DFT results

* Nb2WMo4 [Fmm2]: DFT-PBEsol min. optical phonon freq. at Γ (imag. as negative) 57.12 cm-1
* Sc5Co4Sn [P4/mmm]: DFT-PBEsol min. optical phonon freq. at Γ (imag. as negative) 51.69 cm-1
* Zr5Ag [P4/mmm]: DFT-PBEsol min. optical phonon freq. at Γ (imag. as negative) 66.19 cm-1
* ScPd2Cu [I4/mmm]: MACE-MPA-0 (machine-learned potential) min. optical phonon freq. at Γ (imag. as negative) 113.9 cm-1
* Fr5HF4 [I4/m]: PET-MAD-S 1.6 (machine-learned potential) min. optical phonon freq. at Γ (imag. as negative) 26.17 cm-1
* AuSnBi2 [Pmmn]: DFT-PBEsol min. optical phonon freq. at Γ (imag. as negative) 10.31 cm-1
* VFePtPd [I-4m2]: DFT-PBEsol (remark: doubtful) min. optical phonon freq. at Γ (imag. as negative) 134.4 cm-1
* InGa4Bi [P6/mmm]: PET-OMat-S (machine-learned potential) (remark: doubtful: it relaxed to a cell whose proportions differ from the given one's by over 8%) min. optical phonon freq. at Γ (imag. as negative) 38.75 cm-1
* HfZrSbAs [P-6m2]: DFT-PBEsol min. optical phonon freq. at Γ (imag. as negative) 81.44 cm-1
* AlVO4 (aluminum vanadate) [Cmcm]: DFT-PBEsol min. optical phonon freq. at Γ (imag. as negative) 180.2 cm-1, mean clamped-ion dielectric constant 4.142, long-wavelength refractive index n_∞ averaged over polarisation directions 2.035
* BaMgAu2Zn [I-4m2]: DFT-PBEsol min. optical phonon freq. at Γ (imag. as negative) 64.18 cm-1
* NbMnAs [P-62m]: DFT-PBEsol (remark: not the ground state) min. optical phonon freq. at Γ (imag. as negative) 97.96 cm-1